RbU₂O₆ in #129
functional: LDA
TDDFT reflectance at 58.4 nm: 7.2 %
TDDFT reflectance at 30.4 nm: 1.87 %
inverse absorption coefficient α⁻¹ at 58.4 nm from time-dependent density functional theory: 8.2 nm
inverse absorption coefficient α⁻¹ at 30.4 nm from time-dependent density functional theory: 14.0 nm